Simulation summary

We ran HSE06 on In on Si's site next to interstitial C in diamond cubic Si (Fd-3m) (charge 0, spin 1/2, about Cs symmetry, nucleus: Si with 4 Si at 2.33 to 2.36 Å, 3.41 Å from the atom with the most spin, mean of 2 alike) (remark: sensitive to the k-mesh; the isotropic part lacks core polarization) and found that its ²⁹Si isotropic hyperfine coupling constant is -26.5 MHz and its anisotropic HF interaction constant b for ²⁹Si (defined by A∥ = a + 2b) is -5.34 MHz.
When the vacancy–carbon complex (VN–CN) in β-silicon nitride (#176) (charge -1, spin 1/2, on the N site with 3 Si at a mean 1.73 Å and the N site with 3 Si at a mean 1.74 Å, about Cs symmetry, nucleus: Si with 3 N at 1.75 to 1.77 Å, with the most spin) is calculated with PBEsol on HSE06 geometries (remark: the isotropic part lacks core polarization), the ²⁹Si isotropic hyperfine coupling constant is -797 MHz and the anisotropic HF interaction constant b for ²⁹Si (defined by A∥ = a + 2b) is -41.4 MHz.